DFT results

Formula  Symmetry  Case  Theory  Remark  Result
6-atom Al cluster on α-cristobalite SiO2(101) at 4.9 F nm⁻²  -  lowest heaped or upright form  r2SCAN+rVV10  -  shortest Al-Al distance in the cluster 2.55 Å; shortest distance to a surface F atom 3.47 Å; total Bader charge of the cluster 0.11 e; cluster-projected net spin moment, Hirshfeld scheme 0.0 μB; cluster–substrate binding energy excluding the relaxation of the detached cluster (positive = bound) 0.37 eV
reaction Co(EtCp)2* → Co(cyclo[C(CHCH3)CHCHCHCH])(EtCp)* + H* on Co(0001)  -  -  r2SCAN+rVV10//rev-vdW-DF2  this method puts whole depositions too far uphill; its magnetic state may differ from rev-vdW-DF2's  ΔrE for separately adsorbed species -1.07 eV
(Mg, Mo)-codoped w-GaN with Mg on 25% and Mo on 8.33% of cation sites  -  stress-free, one quasi-random Ga32Mg12Mo4N48 cell  DFT (r2SCAN)  not checked against measurements; the gap is narrow, which makes responses unsure  ε11^S (static, ⊥ c) 12.08; κ33 (static, fixed strain) 13.38
otherwise clean Si0.5Ge0.5(001)-2×1, strained to the lattice of Si (−2.0%)  -  reaction SiCl2* → SiCl* + Cl* (decomposition of an adsorbed fragment; the group's Cl moves to a surface Ge atom that is bonded to its site) bridging neighbouring atoms of two dimers in one row (Si and Si), 2.36 nm² cell  r2SCAN+rVV10  this method missed its lab check on barriers; one random arrangement of the alloy; the reference surface relaxed to a lower form  activation energy barrier (Ea) 0.72 eV; activation energy of the reverse reaction 0.54 eV
InGaZnO4 (amorphous, clean surface)  -  etch step SF4(g) → F (on 1 Ga) + SF3 (on 1 O) (SF4 breaking its S-F bond), 1.16 nm² cell  rev-vdW-DF2//r2SCAN+rVV10  not checked against measurements; one patch of a glass that a learned potential made  pre-reaction adsorption energy (negative = favorable) -0.46 eV; energy change on forming the product from the separated reactants -1.40 eV
the reaction CCHCH2CO* + O* → CCHCHCO* + OH* on Ru(0001)  -  -  r2SCAN+rVV10//rev-vdW-DF2  the same calculation in rev-vdW-DF2 missed its lab check  activation barrier from reactants adsorbed at infinite separation 1.39 eV
F-43m InP host with tellurium incorporated at 1.56% of the phosphorus lattice positions (3.1×10²⁰ cm⁻³)  -  periodic array of neutral dopants, at the undoped r2SCAN+rVV10 lattice, no spin-orbit coupling  TASK on r2SCAN geometries  the same calculation in HSE06 missed its lab check; the sampled k-points may miss some valleys  increase in the optical gap ΔEg,opt (undoped host, equal electron density in jellium) 0.703 eV; optical effective mass for the same electron doping modelled by a uniform neutralising background instead of dopants 0.266 mₑ; unscreened plasma energy ħω_p of the undoped host at the same electron density in jellium 1.26 eV
α-aluminium oxide  #167  interstitial O (O_i), net spin 0 μB at charge 0 and 1 μB at charge -1  hybrid DFT (HSE06)  one charge is never the lowest (negative U); such energies were too low in their lab check  vertical defect-to-conduction-band transition energy, initial charge -1 6.55 eV; vertical emission energy for radiative hole capture at charge state -1 1.56 eV
the reaction Mo(C2H5)Cl3* → MoCl3* + C2H5* on Mo(110)  -  -  r2SCAN+rVV10//rev-vdW-DF2  the same calculation in rev-vdW-DF2 missed its lab check; a bond is so stretched that an adsorbate may be little more than its pieces; only an estimate, as no saddle converged; the top lies below the separated reactants or products  activation barrier relative to the adsorbed reactant 0.15 eV
W(110) whose terrace holds 3.5 Cl atoms per nm²  -  etch step *WCl + *Cl → WCl2(g) (the W is an adatom, and takes Cl from the terrace), 1.13 nm² cell  transition-state theory on RPBE//r2SCAN+rVV10  not checked against measurements; the products lie above the transition state  log10 of the rate coefficient for barrier crossing in s⁻¹ at 25 °C -1.9; log10 of the rate coefficient for barrier crossing in s⁻¹ at 250 °C 4.4; log10 of the rate coefficient for barrier crossing in s⁻¹ at 600 °C 7.7
surface reaction Ti(C2H5)F3* → Ti(C2H4)F3* + H* on the Al-terminated γ-TiAl(110) surface  -  -  RPBE//rev-vdW-DF2  this method puts whole depositions too far uphill  ΔrE for separately adsorbed species 0.40 eV
amorphous oxide with a metal composition of In:Ga:Zn = 5:1:3  -  O atom (bonded to 2 In and 2 Zn at 1.97 to 2.22 Å), defect-free, quenched sample 1  DFT (r2SCAN)  such values missed their lab check; a learned potential made the glass  C_Q(¹⁷O) -2.34 MHz; η (EFG) 0.74
dissociative electron ionisation of an isolated CoH(CO)4 molecule into Co(CO)4⁺, atomic hydrogen and 2 outgoing electrons  -  -  PBE0-D3(BJ)//ωB97X-D3(BJ)  not checked against measurements; the double hybrid and the other functionals disagree; a ground state's spin is unsure  thermochemical reaction threshold ΔE(0 K) 9.85 eV
neutral Ru atom interacting with a neutral Sb atom in vacuum  -  lowest electronic state found, head-on collision, by centre-of-mass energy  scalar-relativistic LDA  not checked against measurements  classical turning point at 1000 eV 0.707 Å; classical turning point at 3000 eV 0.510 Å
Si DB with three Si nearest neighbours near the interface of Si(001)/SiO2/Hf0.5Zr0.5O2  -  0.6 Å into the Si from interface 1, the upper (001) face of Si against SiO2  hybrid DFT (HSE06)  one site in one model; this method failed its lab check  Fermi energy relative to the Si VBM at which charge states 0 and -1 are equally stable 0.82 eV; trap level depth Ec − Et for the 0/-1 transition, relative to Ec of silicon 0.31 eV; trap energy ET − EV for the 0/-1 transition, with respect to the a-SiO2 valence band 4.79 eV; energy from the 0/-1 transition level up to the amorphous SiO2 CBM 2.69 eV; trap energy ET − EV for the 0/-1 transition, with respect to the a-Hf0.5Zr0.5O2 valence band 3.92 eV; energy from the 0/-1 transition level up to the amorphous Hf0.5Zr0.5O2 CBM 1.39 eV
formation of SiH* and an adsorbed chlorine atom from SiHCl* on silicon-terminated C49-type TiSi2(021) (Miller indices for a < c < b)  -  -  r2SCAN+rVV10//rev-vdW-DF2  the same calculation in rev-vdW-DF2 missed its lab check  activation barrier relative to the adsorbed reactant 0.38 eV
H-covered Si(100)-(2×1) at 1 ML (one H per dimer atom)  -  reaction Si-H* + B2H6 → Si-B2H5* + H2 (ligand exchange on a hydrogen-ended surface), 1.18 nm² cell  transition-state theory on ωB97M-V//r2SCAN+rVV10  not checked against measurements; other bonds change too  log10[k(300 °C)/s⁻¹], starting from the adsorbed state -0.3; log10[k(400 °C)/s⁻¹], starting from the adsorbed state 1.6
reaction GaCl2(AsH3)(g) + e⁻ → GaCl2(g) + AsH3⁺(g) + 2e⁻  -  -  B2GP-PLYP-D3(BJ)//ωB97X-D3(BJ)  not checked against measurements  thermochemical reaction threshold ΔE(0 K) 10.06 eV
4H-carborundum  -  Ti-on-Si substitution (Ti_Si), 4H polytype, quasi-cubic (k) Si site, neutral, 1e20 defects/cm³, averaged over directions  r2SCAN + T-matrix and Boltzmann transport  this method missed its lab check  lattice thermal conductivity at 300 K with defect scattering from the mass difference only 323 W/m·K; lattice thermal conductivity κL at 300 K including only the force-constant perturbation of the defect 289 W/m·K
a free-standing (111) film of 8 cation layers cut from polar orthorhombic (Pca21) HfO2  -  polar axis c, with 4 × (O replaced by 2 F) on each face per 45 Å² cell  one-shot HSE06 on r2SCAN+rVV10 orbitals and geometries  not checked against measurements; includes the effect of the field from its faces' net charge  surface excess energy per unit area, averaged over the top and bottom surfaces and referenced to the crystal and free HF and H2O at 0 K -0.751 J m⁻²; energy measured from bulk monoclinic (P21/c) and reservoirs of free HF and H2O at 0 K -59.7 meV per cation; oxygen-to-fluorine substitution energy of the bare film per O replaced by 2 F (reactant HF, byproduct H2O, negative if favorable) -1.545 eV
O-vacancy defect near the interface of an amorphous SiO2 film on amorphous InGaZnO4  -  1.5 Å into the amorphous SiO2 from interface 2, at a site bonded to 2 Si, Fermi level at the VBM of amorphous InGaZnO4, against O2 molecules  DFT (r2SCAN)  one site in one model; includes a wider rearrangement of the stack; the carrier is trapped on other atoms nearby; a lower state of another sort isn't counted; not converged with the cell's size; not checked against measurements  E^f (q = 0) 4.89 eV
amorphous gallium-zinc oxide (5:1 Ga:Zn)  -  H atom (neighbours Zn at 1.64 Å (which has 4 O), Ga at 1.70 Å (3 O); nearest O at 2.50 and 2.50 Å) at an O vacancy holding one H (charge -1; as H on metal; the missing O was bonded to 2 Ga and 1 Zn; nearest metals Ga at 1.2 Å, Ga at 1.8 Å, Zn at 2.5 Å, Ga at 3.3 Å and Ga at 3.3 Å)  DFT (r2SCAN)  such values missed their lab check, which had only other elements; a learned potential made the glass; metals trap two of the electrons, and in HSE06 such forms are almost never as stable as charge +1  nuclear quadrupole coupling constant C_Q of ²H 0.085 MHz; η (EFG) 0.17
the gas-phase dissociative electron attachment e⁻ + CHFCl2 → CHCl2 + F⁻  -  -  PBE0-D3(BJ)//ωB97X-D3(BJ)  not checked against measurements  thermochemical reaction threshold ΔE(0 K) 1.26 eV
Pca2_1 ZrO2 (011) slab in vacuum (8 cation layers)  -  polar axis c, with 3 H2O taken up on each face per 38 Å² cell  r2SCAN+rVV10  not checked against measurements; includes the effect of the field from its faces' net charge  surface excess energy per unit area relative to the parent crystal and gaseous H2O at 0 K, averaged over both sides 0.039 J m⁻²; total energy referenced to the bulk monoclinic (P21/c) crystal and isolated H2O molecules at T = 0 K 46.4 meV per cation